Calculations on antiperovskite RhFe3N (Pm-3m, cubic) (under biaxial strain of -0.5% in the (001) plane) with GGA-PBE yield a calculated density of 8.342 g/cc, a mean NN distance of 2.076 angstrom, a minimum first-shell distance around Fe of 1.914 angstrom, a longest Fe–X distance (X = first-shell neighbor) of 1.932 angstrom and an εzz (z normal to the (001) plane) of 0.412 %.

Calculations on orthorhombic TaTi (Cmmm, orthorhombic) with GGA-PBE yield a calculated density of 10.75 g/cc, a mean NN distance of 2.841 angstrom, a lattice constant a of 3.277 angstrom, a b-axis lattice constant of 4.643 angstrom, a lattice constant c of 4.646 angstrom and a shortest Ti–X distance (X any atom) of 2.841 angstrom.